DFT results

r²SCAN gives Fe5Ni2 [R-3m] a maximum magnetic moment on an individual atom of 3.00 μB, a magnetization of 2.29 T, a Fermi-level spin polarization magnitude of 64.4 % and an energy by which FM order is favored over the best competing order of 119 meV per magnetic atom.
r²SCAN predicts that Ta2MnAl3 [Cmcm] has a maximum magnetic moment on an individual atom of 2.91 μB, a magnetization of 0.00 T, a Fermi-level spin polarization magnitude of 0.00 % and an energy by which FM order is favored over the best competing order of -17 meV per magnetic atom.
r²SCAN+U predicts that triclinic LiV₄O₁₀ [#1] (remark: the magnetic order is undecided) has a maximum magnetic moment on an individual atom of 0.66 μB, a magnetization of 0.00 T and an energy by which FM order is favored over the best competing order of -1 meV per magnetic atom.
r²SCAN+rVV10 gives V2Te3 [R-3c] a maximum magnetic moment on an individual atom of 2.14 μB, a magnetization of 0.38 T, a Fermi-level spin polarization magnitude of 94 % and an energy by which FM order is favored over the best competing order of 36 meV per magnetic atom.
r²SCAN gives orthorhombic YCrO₃ [#62] a maximum magnetic moment on an individual atom of 2.34 μB, a magnetization of 0.00 T and an energy by which FM order is favored over the best competing order of -34 meV per magnetic atom. When it is measured, the ordered moment is 2.96 μB (for Cr, 4.2 K).
r²SCAN gives Fe5Co24 [I-43m] a maximum magnetic moment on an individual atom of 3.14 μB, a magnetization of 2.11 T, a Fermi-level spin polarization magnitude of 73 % and an energy by which FM order is favored over the best competing order of 41 meV per magnetic atom.
r²SCAN predicts that tetragonal RuNbO₄ [#109] has a maximum magnetic moment on an individual atom of 0.59 μB, a magnetization of 0.17 T, a Fermi-level spin polarization magnitude of 100 % and an energy by which FM order is favored over the best competing order of 4 meV per magnetic atom.
r²SCAN gives tetragonal HfMoN₂ [#123] a maximum magnetic moment on an individual atom of 1.08 μB, a magnetization of 0.00 T, a Fermi-level spin polarization magnitude of 0.00 % and an energy by which FM order is favored over the best competing order of -101 meV per magnetic atom.
r²SCAN gives Sc4FeAl3 [P4/mmm] (remark: the magnetic order is undecided) a maximum magnetic moment on an individual atom of 2.25 μB, a magnetization of 0.08 T, a Fermi-level spin polarization magnitude of 17 % and an energy by which FM order is favored over the best competing order of 2 meV per magnetic atom.
r²SCAN predicts that monoclinic GaCr₅Se₈ [#12] has a maximum magnetic moment on an individual atom of 2.96 μB, a magnetization of 0.58 T and an energy by which FM order is favored over the best competing order of 6 meV per magnetic atom.
r²SCAN gives TaVAl [Imma] a maximum magnetic moment on an individual atom of 0.60 μB, a magnetization of 0.00 T, a Fermi-level spin polarization magnitude of 0.00 % and an energy by which FM order is favored over the best competing order of -5 meV per magnetic atom.
r²SCAN predicts that orthorhombic VMnB₃ [#63] has a maximum magnetic moment on an individual atom of 2.23 μB, a magnetization of 0.00 T, a Fermi-level spin polarization magnitude of 0.00 % and an energy by which FM order is favored over the best competing order of -23 meV per magnetic atom.
r²SCAN predicts that rhombohedral Ca₃RuO₆ [#148] has a maximum magnetic moment on an individual atom of 1.17 μB, a magnetization of 0.17 T, a Fermi-level spin polarization magnitude of 100 % and an energy by which FM order is favored over the best competing order of 17 meV per magnetic atom.
r²SCAN+U gives orthorhombic SrMn₂F₆ [#62] a maximum magnetic moment on an individual atom of 4.21 μB, a magnetization of 0.00 T and an energy by which FM order is favored over the best competing order of -14 meV per magnetic atom.
r²SCAN predicts that monoclinic V₃Se₄ [#12] has a maximum magnetic moment on an individual atom of 2.00 μB, a magnetization of 0.00 T, a Fermi-level spin polarization magnitude of 0.00 % and an energy by which FM order is favored over the best competing order of -52 meV per magnetic atom.
r²SCAN gives Ruddlesden-Popper Sr₂MnO₄ a maximum magnetic moment on an individual atom of 2.43 μB, a magnetization of 0.00 T and an energy by which FM order is favored over the best competing order of -70 meV per magnetic atom. In the lab, Sr2MnO4 (I4/mmm) shows an ordered moment of 2.42 μB (K2NiF4 type, for Mn, along c, neutron diffraction).
r²SCAN gives NbCo2Pd [R-3m] a maximum magnetic moment on an individual atom of 1.35 μB, a magnetization of 0.00 T, a Fermi-level spin polarization magnitude of 0.00 % and an energy by which FM order is favored over the best competing order of -16 meV per magnetic atom.
r²SCAN+U predicts that trigonal RbFeIO₆ [#149] (remark: the magnetic order is undecided) has a maximum magnetic moment on an individual atom of 3.43 μB, a magnetization of 0.32 T and an energy by which FM order is favored over the best competing order of 1 meV per magnetic atom.
r²SCAN gives tetragonal Ti₃Ir₃Al₂ [#123] a maximum magnetic moment on an individual atom of 0.68 μB, a magnetization of 0.00 T, a Fermi-level spin polarization magnitude of 0.00 % and an energy by which FM order is favored over the best competing order of -12 meV per magnetic atom.
r²SCAN+U+rVV10 gives triclinic Mn₃(SeO₃)₄ [#2] (remark: the magnetic order is undecided) a maximum magnetic moment on an individual atom of 4.17 μB, a magnetization of 0.57 T and an energy by which FM order is favored over the best competing order of 0.0 meV per magnetic atom.
r²SCAN gives 1T-CrSe₂ a maximum magnetic moment on an individual atom of 2.67 μB, a magnetization of 0.43 T, a Fermi-level spin polarization magnitude of 52 % and an energy by which FM order is favored over the best competing order of 9 meV per magnetic atom.
r²SCAN predicts that CePd2Al2 [P4/nmm] (remark: the magnetic order is undecided) has a maximum magnetic moment on an individual atom of 1.01 μB, a magnetization of 0.15 T, a Fermi-level spin polarization magnitude of 6 % and an energy by which FM order is favored over the best competing order of 0.0 meV per magnetic atom.
r²SCAN predicts that tetragonal MnNi₉Ga₂ [#123] has a maximum magnetic moment on an individual atom of 3.52 μB, a magnetization of 0.64 T, a Fermi-level spin polarization magnitude of 29 % and an energy by which FM order is favored over the best competing order of 11.2 meV per magnetic atom.
r²SCAN gives hexagonal FeGa₆Ge₂ [#189] a maximum magnetic moment on an individual atom of 1.56 μB, a magnetization of 0.00 T, a Fermi-level spin polarization magnitude of 0.00 % and an energy by which FM order is favored over the best competing order of -23 meV per magnetic atom.